DFT results

We ran RPBE on r2SCAN+rVV10 geometries on single Zn atom on free-standing ML h-BN with an B-rich 5-7 tilt grain boundary (B-B bonds, misorientation 21.8°) (remark: the same calculation in r2SCAN+rVV10 missed its lab check) and found that its binding energy at the most stable site, relative to the free atom (positive = bound) is -0.10 eV, its ETS − E_free atom for penetration through the sheet is 5.13 eV, its energy at the most stable site relative to an adatom on the pristine sheet is 0.00 eV and its transition-state energy for passing through the sheet, relative to an adatom on the pristine sheet is 5.03 eV.